Simulation summary

r2SCAN+rVV10 predicts that a gain peak (mostly the C-O stretch of O bonded to C and Hf) in the infrared difference spectrum (after less before, reacting groups only, field normal to the surface, 20 cm-1 line width) of the step O-H* + Hf(OiPr)4 → O-Hf(OiPr)3* + iPrOH on α-cristobalite SiO2(101) surface with 4.9 single silanol groups per nm² (simulation cell of 1.6 nm²) (remark: not checked against measurements; the product may have lower forms) has an integrated absorption intensity A gained per cell, as for one IR line of equal height of 13 km/mol.

r2SCAN+rVV10 gives a gain peak (mostly the symmetric C-H stretch of CH3 bonded to N) in the infrared difference spectrum (after less before, reacting groups only, field normal to the surface, 20 cm-1 line width) of the step N-H* + Hf(NMe2)4 → N-Hf(NMe2)3* + HNMe2 on amorphous Si3N4 slab bearing 4.3 NH2 and 4.3 NH per square nanometer of surface (simulation cell of 1.2 nm²) (remark: not checked against measurements; one small patch, and a learned potential made the glass; the product may have lower forms) an integrated absorption intensity A gained per cell, as for one IR line of equal height of 130 km/mol.